Simulation summary

* Cs2NaAlBr5F (I4mm): r2SCAN maximum zone-centre phonon frequency ω_max of the modelled cell 622.2 cm^-1